Calculations on rutile SnO2 [P42/mnm] (+3.6% uniaxial strain along [001]) with DFT-LDA yield an energy relative to the unstrained structure of 13.79 meV per atom and an applied uniaxial stress (σ > 0 for tension) of 10.29 GPa.

With DFT-LDA, we obtain for SrPdF6 [Fm-3m] (+2% biaxial strain in the (001) plane) an energy relative to the unstrained structure of 6.209 meV per atom and an average in-plane normal stress (+ tensile, − compressive) of 2.864 GPa.

Calculations on Ba6Sr2MgCa3 [Imm2] (ε = +1.5% along [100], all other strain components zero) with DFT (PBEsol) yield an energy relative to the unstrained structure of 0.808 meV per atom and an applied uniaxial stress (σ > 0 for tension) of 0.370 GPa.

Calculations on Mg6TiO8 [Fm-3m] (ε = +1.5% along [001], all other strain components zero) with r2SCAN+rVV10 yield an energy relative to the unstrained structure of 1.533 meV per atom and an applied uniaxial stress (σ > 0 for tension) of 3.798 GPa.

With vdW-DF3-opt2, we obtain for beta-dialuminium titanium pentaoxide [Cmcm] (+1% uniaxial deformation along [001]) an energy relative to the unstrained structure of 0.671 meV per atom and an applied uniaxial stress (σ > 0 for tension) of 2.131 GPa.

With PET-OMat-S (machine-learned potential), we obtain for OsGa3 [P42/mnm] (+2.4% biaxial strain in the (001) plane) an energy relative to the unstrained structure of 11.88 meV per atom and an average in-plane normal stress (+ tensile, − compressive) of 4.226 GPa.

With DFT (PBEsol), we obtain for AgZn2InSe4 [I-42m] ((001) plane strained biaxially by -4.5%) an energy relative to the unstrained structure of 19.69 meV per atom and an average in-plane normal stress (+ tensile, − compressive) of -2.937 GPa.

With DFT (PBEsol), we obtain for RbMg4P2As [P4/mmm] (+1.2% uniaxial deformation along [100]) an energy relative to the unstrained structure of 0.886 meV per atom and an applied uniaxial stress (σ > 0 for tension) of 0.973 GPa.

With DFT (PBEsol), we obtain for ordered BaZr0.5Ti0.5O3 [Fm-3m] (ε = +1.5% along [111], all other strain components zero) an energy relative to the unstrained structure of 2.826 meV per atom and an applied uniaxial stress (σ > 0 for tension) of 4.411 GPa.

Calculations on ScSbO4 [Cmmm] (-1.6% uniaxial strain along [010]) with DFT (r2SCAN) yield an energy relative to the unstrained structure of 3.268 meV per atom and an applied uniaxial stress (σ > 0 for tension) of -5.199 GPa.

Calculations on AlSb (aluminium antimonide) ((111) plane strained biaxially by +2%) with PBEsol+SOC yield an energy relative to the unstrained structure of 8.004 meV per atom and an average in-plane normal stress (+ tensile, − compressive) of 2.153 GPa.

With PET-OMat-S (machine-learned potential), we obtain for ordered Ba0.5Sr0.5Te [P4/mmm] (-1% uniaxial deformation along [001]) an energy relative to the unstrained structure of 0.933 meV per atom and an applied uniaxial stress (σ > 0 for tension) of -0.729 GPa.